DFT results

With DFT (r2SCAN), we obtain for GaInV₄C₂ [P6̄m2] (superlattice, 1/1 stacking) a formation energy per atom of -0.53 eV per atom.

With SevenNet-0 (machine-learned potential), we obtain for CdAg₂AuSc₄ [R3̄m] a formation energy per atom of -0.46 eV per atom.

Calculations on Al₅Mo [P6₃22] with hybrid DFT (HSE06) yield a formation energy per atom of -0.28 eV per atom.

Calculations on GaHf₂ [I4/mcm] with DFT (r2SCAN) yield a formation energy per atom of -0.47 eV per atom.